Computed values

Within r²SCAN, H_O in a-SnZnO (Sn:Zn = 1:1) (remark: a learned potential made the glass; not checked against measurements; in r2SCAN it would probably ionise first at some sites) is found to have a site-to-site standard deviation of the minimum single-hop barrier from metal-bound H to a hydroxyl, q = +1 of 0.37 eV.

the reaction Al(C2H5)(hfac)* → Al(C2H5)* + hfac* on Al/Cu-terminated θ-CuAl2(101) (hfac: hexafluoroacetylacetonate) was studied in RPBE//rev-vdW-DF2 (remark: this method puts whole depositions too far uphill; the surface itself rearranges), where its reaction energy E_rxn, non-interacting separate adsorbates equals 1.15 eV.

the oxidative reaction of H2O2 with the Si–H bond of the silicon model cluster Si(SiH3)3–H in aqueous medium (3 additional explicit water molecules, 1 M etchant, single-step oxidation) was studied in LC-ωPBE-D3(BJ)/SMD//B3LYP-D4 (remark: this method missed its lab check), where its Gibbs free energy barrier at 25 °C (largest rise from the reactants or any preceding minimum) equals 167.4 kJ/mol and its log10 of the reaction rate per bond in 1/s from the Eyring equation at 25 °C with 1 M etchant equals -16.5.

The reaction O-H* + SiMe3(NHSiMe3) + MeNH2 → O-SiMe3* + SiMe3(NH2) + MeNH2 (first ligand exchange) on (101)-oriented alpha-cristobalite SiO2 with a silanol number of 4.9 OH/nm2 (all single silanols) (periodic cell with a 1.63 nm² cross section) was studied in RPBE//r²SCAN+rVV10 (remark: r2SCAN+rVV10 missed its lab check on barriers; a higher saddle may lie on the way; a lower path may exist; the saddle covers only a later part of the step; the saddle covers only part of the step), where its reverse activation barrier from an intermediate equals 0.15 eV.

Within HSE, substitutional cadmium on the gallium site adjacent to a gallium monovacancy in zinc-blende gallium monophosphide (lowest-energy structure taken separately for each charge) (remark: the pair may not be bound; not checked against measurements) is found to have a charge-state transition level (4-/3-) referenced to the VBM of 1.70 eV.

Within r²SCAN with semicore states, a Zn atom (bonded to 4 O at 1.93 to 2.00 Å) in amorphous mixed oxide of indium, gallium and zinc in the atomic proportions 1:4:1 (no defects, quench #4) (remark: such values missed their lab check; a learned potential made the glass) is found to have a nuclear quadrupole coupling constant C_Q of ⁶⁷Zn of -19.9 MHz.

The etch step *PH + HCl(g) → Cl (on 2 In) + *PH-H (HCl splitting its H-Cl bond) on InP(100)-(2×2) with P–P dimers on top, one H per dimer (lateral cell area of 1.39 nm²) was studied in ωB97M-V//r²SCAN+rVV10 (remark: not checked against measurements), where its adsorption energy of the unreacted molecule (negative = exothermic) equals -0.36 eV and its reaction energy referenced to the separated reactants equals -1.08 eV.

the gas-phase proton-transfer reaction SiF2(NH2)2 + NH3 → SiF(NH2)3 + HF was studied in r²SCAN-D4//ωB97X-D3(BJ), where its ΔHr(T = 298 K) equals 94.6 kJ/mol.

Within PBEsol on HSE06 geometries, N on O's site next to Zr on Hf's site in monoclinic HfO2 (space group P21/c) (charge +2, spin 1/2, on the O site with 3 Hf at a mean 2.08 Å, about C1 symmetry, nucleus: Hf with 7 O at 2.03 to 2.26 Å, 3.1 Å from the atom with the most spin) (remark: the isotropic part lacks core polarization) is found to have a ¹⁷⁷Hf Fermi contact hyperfine interaction of 27.6 MHz and a ¹⁷⁷Hf dipolar HFC A_dip (A∥ = A_iso + 2A_dip) of 3.11 MHz.

Nickel at an interstitial site in alpha-aluminum(III) oxide (space group R-3c) (total magnetic moment 1 μB for q = -1 and 0 μB for q = -2) was studied in r²SCAN (remark: one charge is never the lowest (negative U); such energies were too low in their lab check), where its vertical photoionization energy for electron emission from charge state -2 equals 2.93 eV and its vertical emission energy for radiative hole capture at charge state -2 equals 4.23 eV.

Substitutional cobalt on the titanium site in anatase (titanium(IV) oxide) was studied in r²SCAN, where its unpaired-spin count for q = +4 equals 3, its unpaired-spin count for q = +1 equals 2, its unpaired-spin count for q = 0 equals 1, its unpaired-spin count for q = -2 equals 3, its m_loc(Co), q = +4, PAW-sphere projection equals 1.46 Bohr magnetons and its m_loc(Co), q = +1, PAW-sphere projection equals 1.30 Bohr magnetons.

Within harmonic transition-state theory on rev-vdW-DF2, the reaction SiH2I2* → SiH2I* + I* on Si-terminated MnP-type RhSi(011) (axes b < a < c) precovered with 8.8 Cl per nm² (simulation cell of 1.58 nm² in the surface plane) (remark: this method missed its lab check on clean surfaces' barriers; a lower path may have been missed; any barrier to entering the layer is left out) is found to have a common logarithm of the reaction probability per surface collision from the gas phase at 300 °C, layer blocking not included of -7.1.

Within r²SCAN, an O atom (bonded to 3 Ga; 3.90 Å from the defect) at interstitial H (charge -1; as H on metal; nearest metals Ga at 1.5 Å, Ga at 2.2 Å, Ga at 2.7 Å, Ga at 2.8 Å and Ga at 2.9 Å) in amorphous Ga2O3 (remark: such values missed their lab check; a learned potential made the glass; usually not the lowest form at this charge) is found to have a NQCC C_Q for ¹⁷O of 3.27 MHz and an asymmetry parameter of the nuclear quadrupole interaction of 0.56.

Within r²SCAN ΔSCF on r²SCAN+rVV10 geometries, a C atom (bonded to N and 3 C; C-N 1.50 Å, C-C 1.53 Å) of intact adsorbed W(NtBu)2(NMe2)2 on clean β-Si3N4(0001) slab (areal coverage of 0.67 per square nanometer) (remark: its lab check passed, but had no case like this; the surface is metastable, as it has a lower form; partly dissociated, with a bond stretched by over 18%) is found to have a C 1s binding energy (referenced to the vacuum level of the adsorbate-free surface, calibrated to one measured line) of 291.45 eV.

The recoil ejection of GeH2SiF3 from the surface of Si0.5Ge0.5(100)-(2×1):H surface (initially one H per dimer atom) with HF added at a coverage of 4.9 nm⁻² (T = 0 K, supercell area 1.22 nm², outward normal recoil of the whole GeH2SiF3 species, with its Ge atom 1.66 Å deeper than the topmost atom and 1 Ge–Si bond to the surface) was studied in r²SCAN+rVV10 on r²SCAN geometries (remark: not checked against measurements), where its energy cost of removing a neutral GeH2SiF3 group with both fragment and surface held rigid equals 3.10 eV.

Substitutional calcium on the zirconium site adjacent to hydrogen at an interstitial site in monoclinic zirconium(IV) oxide (charge 0, spin 1/2, about C1 symmetry, nucleus: Ca with 1 H at 2.21 Å and 7 O at 2.22 to 2.50 Å, part of the defect, 2.5 Å from the atom with the most spin) was studied in PBEsol on HSE06 geometries (remark: this charge is never the stable one), where its CQ(⁴³Ca) equals -1.22 MHz and its Voronoi atomic spin population ρ equals 0.006 electrons.